Calculated properties

Crystal	Space group	System	Method	Remark	Result
(0001)-oriented α-Al2O3 with its surface hydroxylated to 15.3 bridging OH per nm²	-	Cl atom (in Cl5Ga2; bonded to Ga; accepting an H bond from O; Cl-Ga 2.18 Å; one of 2 alike) of the adsorbed product of the step O-H* + Ga2Cl6 → O-Ga2Cl5* + HCl, adsorbed at a surface density of 0.73 × 10¹⁴ per cm²	r2SCAN ΔSCF on r2SCAN+rVV10 geometries	its lab check passed, but had no case like this; the product may have lower forms	Cl 2p3/2 core-level binding energy (CLBE, from the surface's pre-adsorption vacuum level, aligned to one measured peak) 202.87 eV
originally bare cubic-phase TaN(100) in which 5.2 N per nm² were replaced by 3 Cl apiece	-	reaction N(surface) + 3 HCl(g) → 3 Cl(surface) + NH3(g), 0.77 nm² slab cell	rev-vdW-DF2//r2SCAN+rVV10	not checked against measurements; a rebuilt layer, which a real surface needn't reach; r2SCAN+rVV10's magnetism here may be an artefact; the slab may be too thin; the starting surface has a lower form	avg. reaction energy, zero to current coverage -2.86 eV; average reaction energy from 2.6 per nm² to this coverage -1.64 eV
gas-phase reaction Mo(MeCp)(CO)(NO) + C6H5OH → MoH(OC6H5)(MeCp)(CO)(NO)	-	second reactant: a molecular model of a phenolic hydroxyl; surface modeled: an oxidised carbon mask, or a resist	ωB97X-D3(BJ)	the path may end in a higher isomer of the product	Hirshfeld charge at the Mo center of the product 0.51 e
MgO	Fm-3m	Ga on Mg's site next to interstitial H, charge 0	r²SCAN	-	mean Bader charge on 2 Mg atoms at 4.0 Å from the defect centre 1.66 e
a Si dangling bond (backed by three N) near the interface of Si3N4 on GaN(1-100)	-	5.0 Å into the amorphous Si3N4 from interface 2	HISS	one site in one model; shallow levels aren't counted	thermodynamically stable charge state for E_F at the GaN valence band maximum 1 e; stable charge state at the CBM of GaN -1 e
the reactant complex of the gas-phase protolysis WO(OH)2F2 + H2O → WO(OH)3F + HF	-	singlet	ωB97X-D3(BJ)	-	entropy relative to the separated reactants at 298 K and 1 bar -140.3 J/(mol K); Hirshfeld partial charge summed over the first reactant's atoms -0.20 e
alpha-quartz silicon dioxide	-	Zr_Si-O_i complex, spin state with total moment 1 μB for defect charge -1 and 0 μB for defect charge -2, metastable form of the defect at charge -2	HISS	the carrier changes its orbital on the way; one vibration describes it poorly; other motions may carry the capture; such barriers missed their lab check, and real ones can be far lower	Marcus barrier for electron capture in charge state -1 0.23 eV
SiH3N(CH3)2* dissociation into SiH2N(CH3)2* and H* on the Si-terminated (112) surface of tetragonal WSi2 with 18.5 preadsorbed W atoms per nm²	-	slab cell with a surface area of 1.24 nm²	RPBE//rev-vdW-DF2	a pose with a barely broken bond is lower; an adsorbed state may be short-lived; it may split as it lands; the saddle has no imaginary mode on a rigid slab; the layer is metastable	reaction barrier measured from the adsorbed reactant 0.13 eV
solid Cr(C6H5Cl)(CO)3 (C6H5Cl has SMILES Clc1ccccc1)	-	molecular crystal, space group P212121, 4 formula units per primitive cell	r2SCAN-D4//rev-vdW-DF2	the same calculation in rev-vdW-DF2 missed its lab check on differences between like compounds; melting and decomposition are ignored; this method overstates metal-organics' vapor pressures, on average over tenfold	log10(p_vap/Pa) at 25 °C -1.3; log10(p_vap/Pa) at 50 °C 0.0; log10(p_vap/Pa) at 100 °C 2.1; log10(p_vap/Pa) at 150 °C 3.8; sublimation temperature T_sub at a vapour pressure of 1 mmHg 373 K
a-GaZnO (Ga:Zn = 1:1)	-	Ga atom (bonded to 4 O; 3.52 Å from the defect) at an O vacancy holding two H (charge 0; as two H on metals; the missing O was bonded to 2 Ga and 1 Zn; nearest metals Ga at 1.8 Å, Zn at 2.0 Å, Zn at 3.0 Å, Zn at 3.1 Å and Ga at 3.2 Å)	LAK on r2SCAN geometries	such values missed their lab check; a learned potential made the glass; includes a lasting rearrangement of the glass; the sign means little, as η is near 1	⁷¹Ga quadrupole coupling C_Q (eQV_zz/h) 11.9 MHz
Ir(111), with a quarter layer of O in fcc hollows (2×2)	-	Cl atom (bonded to Sn; one of 2 alike) of intact adsorbed SnCl4, coverage 0.98 per nm²	r2SCAN+rVV10	at best metastable, as a reacted form is lower	bond length d(Cl-Sn) 2.32 Å; height h above the top non-H atom of the adsorbate-free slab 3.3 Å
amorphous indium gallium zinc oxide with an atomic ratio of In:Ga:Zn = 1:3:6	-	O atom (bonded to 2 Ga and 1 Zn; 3.14 Å from the defect) at an O vacancy (charge 0; the missing O was bonded to 2 Ga and 1 Zn; nearest metals Ga at 1.5 Å, Ga at 1.6 Å, Zn at 2.4 Å, Ga at 3.3 Å and Zn at 3.5 Å)	HSE06 on r2SCAN geometries	such values missed their lab check; a learned potential made the glass	¹⁷O quadrupole coupling C_Q (eQV_zz/h) 4.76 MHz
Au(111) with no preadsorbed species	-	band of the skeletal bend at N bonded to two Au and two C (mixed with the rock of CH3 bonded to N; the higher in wavenumber of 2 such; one mode per cell) at the reacting site after the step SiMe3(NMe2) → SiMe3* + NMe2*, 1.2 nm² per periodic cell	r2SCAN+rVV10	the real surface's full reconstruction is left out; the product may have lower forms	portion of the band attributable to the stated motion 58 %
isolated Ta adatom on Mo(100)	-	-	r2SCAN+rVV10	this method missed its lab check on metal adatoms; the slab's magnetism may be an artefact	adsorption energy relative to the free atom (negative = bound) -7.972 eV
P* on Pd(111)	-	lowest-energy site at a coverage of 1.7 P/nm²	rev-vdW-DF2	-	maximum atomic displacement d_max in the host 0.08 Å; elastic energy of the host crystal 0.08 eV
amorphous-phase In2O3	-	In atom (bonded to 6 O; 3.42 Å from the defect) at interstitial H (charge +1; as a hydroxyl; nearest metals In at 2.6 Å, In at 2.7 Å, In at 3.1 Å, In at 3.3 Å and In at 3.4 Å)	LAK on r2SCAN geometries	such values missed their lab check, which had only other elements; a learned potential made the glass; includes a lasting rearrangement of the glass	nuclear quadrupole interaction constant C_Q(¹¹⁵In) 126 MHz